Simulation summary

Crystal; Symmetry; System; Functional; Remark; Result
trigonal Al1 As2 In2 N1; P3m1, No. 156; (11-20) surface, 7.9 Å thin film; hybrid DFT (HSE06); doubtful: it includes the strain energy of another functional's geometry; surface energy per unit area 0.4 J m-2
Mg4Ga2N; I41/amd; (110) surface, 7.5 Å film; mBEEF; -; work function φ 3.8 eV
monoclinic Cd1 H1 K2 Sb1; P21/m, No. 11; (010) surface, 9.6 Å thin film; hybrid DFT (HSE06); -; surface energy per unit area 0.3 J m-2
rhombohedral ordered Mg0.5Hg0.5I; R-3m, No. 166; (11-20) surface, 6.1 Å thin film; AM05; -; E_vac − E_VBM 5.3 eV
orthorhombic Cs2 Li2 Se4 Zr1; C222, No. 21; neutral Cs vacancy (V_Cs), 36 atoms/cell; DFT (r2SCAN); -; "avg. 1NN radial relaxation around the defect (+ outward, − inward) -0.024 Å; largest displacement magnitude among host-lattice atoms 0.351 Å"
trigonal S4 Sn3 Te4 V1; P3m1, No. 156; S-site P (P_S) (site 4 of 4), sublattice concentration 1/12; r2SCAN+D3(BJ); doubtful: it includes the strain energy of another functional's geometry; energy of substitution 1.8 eV
In8AlGaAs10; Cm; -; DFT (r2SCAN); -; "mean bond length at the Al site for 4-fold coordination 2.486 Å; mean bond length at the Ga site for 4-fold coordination 2.491 Å"
tetragonal Ag1 Al2 Ni1; P4/mmm, No. 123; (110) surface, 8.2 Å thin film; DFT-PBEsol; -; surface energy per unit area 1.4 J m-2
monoclinic Pb1 S4 Tl2 Zr1; C2/c, No. 15; neutral Tl-on-Zr antisite (Tl_Zr), 32 atoms/cell; hybrid DFT (HSE06); -; "calculated largest energy gap near the Fermi level 0.974 eV; calculated HOMO-LUMO energy gap ΔEHL 0.000 eV"
cubic Co1 Ge1 Ta1; F-43m, No. 216; Co-site Ni (Ni_Co), sublattice concentration 1/8; DFT (LDA); -; "calculated largest energy gap near the Fermi level 1.098 eV; calculated HOMO-LUMO energy gap ΔEHL 0.000 eV"
orthorhombic Hf1 N2 Nb1; Pbcm, No. 57; neutral Nb-on-Hf antisite (Nb_Hf), 32-atom cell, chemical potentials of the pure elements; DFT-PBEsol; -; formation enthalpy 1.1 eV
B1 C1 Pd1 Y1; -; film with its surfaces parallel to the (100) planes, thickness ≈ 9 Å, indices referred to the ordered cell, Cu substituted for the outermost Pd; DFT-PBEsol; -; calculated band gap 0.0 eV